Calculated properties

Crystal  Space group  System  Theory  Result
HgZn₂SSe₂  Imm2, orthorhombic  As at the Se position (next to 4 Zn), 1-in-10 replacement  r2SCAN  a-axis lattice constant 3.997 Å; b 4.067 Å; cell parameter along the c axis 17.46 Å; avg. dopant–NN distance (4 neighbors) 2.393 Å; relative change in volume per atom -0.160 %
U₂N₂Te  I4/mmm, tetragonal  -  HSEsol  largest on-site spin moment 1.532 Bohr magnetons
ZnGaNO  Pmc21  (010) surface, 5.6 Å film  HSE12s  ionization potential 6.6 eV
Y₃Pd₃Ag₂  P6₃/mcm, hexagonal  -  BEEF-vdW  density of states within about 0.4 eV of the Fermi energy 0.630 states/eV per atom
BaSrPd₂Ga₂  P3̄m1, trigonal  neutral interstitial Ba, pure-element reservoirs, 24-atom supercell  PET-OMAD-S (machine-learned potential)  defect formation energy 2.0 eV
MgV4AlC2  P-6m2  (11-20) surface, 7.3 Å film  HSE06  density of states within about 0.2 eV of the Fermi energy 0.451 states/eV per atom
Y₂Ge₃(001) surface  Immm, orthorhombic  8.3-Å-thick slab  BEEF-vdW  density of states within about 0.2 eV of the Fermi energy 0.666 states/eV per atom
Sc₂RuIr(110) surface  Fm3̄m, cubic  9.0-Å-thick slab  r2SCAN  vacuum work function 4.2 eV